First-principles data

compound & space group & theory & calculated band gap [eV] \\
\hline
tetragonal YScN₂ & P4/nmm & vdW-DF & 0.18 \\